Calculated properties

Task: estimate the r2SCAN result for La2O2NF (space group C2/m, #12).
Answer: density 5.42 g/cm³, energy above competing phases 39 meV/atom and cohesive energy 6.44 eV/atom

Task: estimate the r2SCAN result for Cs2AgAlC6 (space group Amm2, #38).
Answer: density 2.86 g/cm³ and cohesive energy 5.03 eV/atom

Task: estimate the PBE result for monoclinic titanium monoxide (space group C2/m, #12).
Answer: density 4.89 g/cm³, energy above competing phases 43 meV/atom, cohesive energy 6.72 eV/atom and states at Fermi level 0.33 per eV per atom
As measured, it has a density of 4.93 g/cm³ (α, monoclinic, theoretical density). As measured, TiO (phase not stated) has a cohesive energy of 1238.8 kJ/mol (standard enthalpy of atomisation at 298 K).

Task: estimate the r2SCAN+rVV10 result for HoSeF (space group Pnma, #62).
Answer: density 7.02 g/cm³ and energy above competing phases 2 meV/atom

Q: What does r2SCAN give for Co3Ni (space group Pmmn, #59)?
A: The density is 9.22 g/cm³, the energy above competing phases is 6 meV/atom, the cohesive energy is 4.72 eV/atom and the states at Fermi level is 0.54 per eV per atom.

Task: estimate the r2SCAN result for thorium monosulfide (ThS) (space group Fm-3m, #225).
Answer: density 9.36 g/cm³, cohesive energy 6.49 eV/atom and states at Fermi level 0.63 per eV per atom
When it is measured, the density is 9.5 g/cm³ and the cohesive energy is 6.55 eV per atom (heat of atomization).

Q: What does PBE give for Ba2PrBiO6 (space group P21/c, #14)?
A: The density is 6.91 g/cm³ and the energy above competing phases is -58 meV/atom.

Q: What does r2SCAN give for EuAu2F8 (space group I422, #97)?
A: The density is 6.65 g/cm³, the energy above competing phases is 39 meV/atom, the cohesive energy is 3.59 eV/atom and the states at Fermi level is 0.53 per eV per atom.